First-principles data

crystal; symmetry; case; method; remark; result
Ga-Zn-O in the amorphous phase (Ga:Zn at. ratio 1:2); -; "O atom (bonded to 1 Ga and 2 Zn; 3.88 Å from the defect) at an O vacancy holding one H (charge -1; as H on metal; the missing O was bonded to 1 Ga and 3 Zn; nearest metals Zn at 1.3 Å, Ga at 1.7 Å, Zn at 2.0 Å, Zn at 2.1 Å and Zn at 3.2 Å)"; HSE06 on r²SCAN geometries; "such values missed their lab check; a learned potential made the glass; it may ionize in a larger cell; metals trap two of the electrons, and in HSE06 such forms are almost never as stable as charge +1"; quadrupole coupling C_Q of ¹⁷O 5.06 MHz
gaseous Hf(tBu)(OMe)3; -; name: (tert-butyl)trimethoxohafnium; binary-encounter-Bethe (BEB) theory on G0W0 levels//ωB97X-D3(BJ); not checked against measurements; "total electron-impact ionization cross section at 8 eV 0.00138 Å²; total electron-impact ionization cross section at 10 eV 0.431 Å²; total electron-impact ionization cross section at 12 eV 1.65 Å²; total electron-impact ionization cross section at 15 eV 4.73 Å²; total electron-impact ionization cross section at 20 eV 11.8 Å²; total electron-impact ionization cross section at 30 eV 21.8 Å²"
amorphous In-Ga-Zn oxide (In:Ga:Zn = 3:1:1); -; "In atom (neighbours O at 2.09, 2.09, 2.16 and 2.24 Å; H at 2.23 Å; nearest metal Ga at 2.83 Å; 2.1 Å from the defect) at an O vacancy with one H 3.0 Å away (charge 0; as H on metal; the missing O was bonded to 2 In, 1 Ga and 1 Zn; the metals nearest to the vacant site are In at 2.0 Å, In at 2.1 Å, In at 2.5 Å, Zn at 2.6 Å and Ga at 3.2 Å)"; r²SCAN; "not checked against measurements; a learned potential made the glass; this method's Ga and In couplings were 30 to 70% too small in two measured radicals; the isotropic part lacks core polarization; this form is never the stable one in HSE06"; "isotropic ¹¹⁵In hyperfine coupling 1328 MHz; principal ¹¹⁵In hyperfine value (smallest in size) 1283 MHz; principal ¹¹⁵In hyperfine value (middle in size) 1286 MHz; principal ¹¹⁵In hyperfine value (largest in size) 1415 MHz"
TiB2; P6/mmm, hexagonal; substitutional Ge impurity at the Ti site (Ge_Ti), Δμ_i ≤ 0 and vacancy E_f ≥ 0 as the only bounds on the rich limits, no limits from other compounds; RPBE on r²SCAN geometries; "not checked against measurements; may not be converged with the cell's size"; "solution energy (Ti-rich, Ge from bulk Ge) 6.90 eV; solution energy (B-rich, Ge from bulk Ge) 3.80 eV"
SiH2F* → SiH2* + F* on Co/Si-terminated CoSi2(110); -; -; harmonic transition-state theory on RPBE//rev-vdW-DF2; -; "log10 of the forward rate constant in s⁻¹ (200 °C) 3.3; log10 of the forward rate constant in s⁻¹ (300 °C) 5.0; log10 of the forward rate constant in s⁻¹ (400 °C) 6.2; log10 of the backward rate constant in s⁻¹ (300 °C, per site at unit coverages) 7.1"
NiSi; Pnma, orthorhombic; Mo randomly substituted for Ni, 12% of Ni sites, equivalent to 6.2 per 100 total lattice sites, no thermal vibrations, isotropic average; r²SCAN + Kubo-Greenwood on PBEsol geometries; a cell changed shape, which a film might not allow; "residual resistivity 160 μΩ cm; residual resistivity per defect concentration 26 μΩ cm per % of sites"
interstitial H near the interface of SiO2 on Si(001) (model 2); -; 3.9 Å into the amorphous SiO2 from interface 1, bonded to 1 H at charge +1, bonded to 1 H at charge -1; HISS; "one site in one model; shallow levels aren't counted; its rebonding leaves an atom further out short of a bond; the defect moves or rebonds away from this site"; "stable charge with the Fermi level at the VBM of Si 1 e; stable charge with the Fermi level at the CBM of Si -1 e"
In-Zn-O in the amorphous phase (In:Zn at. ratio 5:1); -; "O atom (bonded to 3 In and 1 Zn; 2.27 Å from the defect) at interstitial H (charge -1; as H on metal; nearest metals In at 1.8 Å, Zn at 1.9 Å, In at 2.8 Å, Zn at 2.9 Å and In at 2.9 Å)"; r²SCAN; "not checked against measurements; a learned potential made the glass; usually not the lowest form at this charge; without the cell's charged background, about 0.2 eV higher per unit of positive charge; with the core hole its sign may differ"; "initial-state O 1s binding-energy shift (relative to its element's mean in the defect-free film) -0.33 eV; initial-state O 1s binding-energy shift (relative to the same atom without the defect) -0.22 eV"
alpha-Al2O3; -; N–Y complex (N_O–Y_Al), charge 0, spin 1/2, about C1 symmetry, nucleus: Al with 5 O at 1.86 to 2.01 Å and 1 N at 1.99 Å, 1.99 Å from the atom with the most spin; r²SCAN on HSE06 geometries; -; "quadrupole coupling eQVzz/h of ²⁷Al -4.72 MHz; net spin on the atom (in its Voronoi cell) -0.001 electrons"
hexagonal La2O3; -; substitutional Sb impurity at the La site (Sb_La), charge +1, spin 1/2, about C3v symmetry, nucleus: La with 7 O at 2.34 to 2.66 Å, 3.65 Å from the atom with the most spin, mean of 3 alike; HSE; "this charge is never the stable one; the isotropic part lacks core polarization"; "principal ¹³⁹La hyperfine value (smallest in size) 6.70 MHz; principal ¹³⁹La hyperfine value (middle in size) 7.11 MHz; principal ¹³⁹La hyperfine value (largest in size) 9.54 MHz"
substitutional La on the Ni site in amorphous Ni55W45; -; sample mean, one value per site; PBEsol on r²SCAN geometries; "not checked against measurements; a learned potential made the glass"; substitution energy (against bulk La and bulk Ni) 2.87 eV
restructured clean β-Si3N4(0001) after a surface uptake of 2.7 HF nm⁻²; -; removal of one surface atom as NH3(g), 1.50 nm² surface cell; RPBE//r²SCAN+rVV10; "not checked against measurements; a rebuilt layer, which a real surface needn't reach; an upper bound"; removal energy (at the easiest site found, with any ligands taken from the surface) 8.64 eV
SiH3Cl* scission to SiH2Cl* + H* on Si-terminated PtSi (011) (axis convention b < a < c) precovered by 17.7 Pt nm⁻²; -; surface cell area 1.58 nm²; harmonic transition-state theory on RPBE//rev-vdW-DF2; "an adsorbed state may be short-lived; it may split as it lands; the path may rise further; only an estimate, as no saddle converged; further bonds break past the saddle; the reactant is unbound in this method, so this means little"; "log10 of the forward rate constant in s⁻¹ (200 °C) 12.2; log10 of the forward rate constant in s⁻¹ (300 °C) 12.2; log10 of the forward rate constant in s⁻¹ (400 °C) 12.2"
CH3CH2CH3* → CH3CH2CH2* + H* step on a θ-CuAl2(101) slab with mixed Al/Cu termination; -; -; optB88-vdW//rev-vdW-DF2; not checked against measurements; reaction energy (each species adsorbed separately) 0.20 eV
bixbyite In2O3; -; Mg–Mg complex (Mg_In–Mg_In), charge 0, on the In site with 6 O at 2.13 to 2.23 Å, atom: Mg with 5 O at 1.98 to 2.15 Å, part of the defect; r²SCAN ΔSCF; "such values missed their lab check, which had only other elements; the frozen core may make Mg's shifts 10 to 20% too large"; "core-level Mg 2p binding-energy shift (relative to Mg on In's site at charge -1) 0.29 eV; initial-state part of the Mg 2p shift (relative to Mg on In's site at charge -1) 0.32 eV; final-state (screening) part of the Mg 2p shift (relative to Mg on In's site at charge -1) -0.03 eV"
amorphous InGaZnO4 with 6.9 OH per nm²; -; "band of the Al-O stretch of OH bonded to Al, Ga and In (mixed with the Ga-O stretch of O bonded to Al, Ga and In; 2 modes per cell) at the reacting site after the step O-H* + O-AlMe2* → (O)2AlMe* + CH4 (earlier: AlMe3 monomer binds at O-H and loses Me as CH4), 1.2 nm² cell"; r²SCAN+rVV10; "one small patch, and a learned potential made the glass; the product may have lower forms"; mean length of the stretching bonds 1.828 Å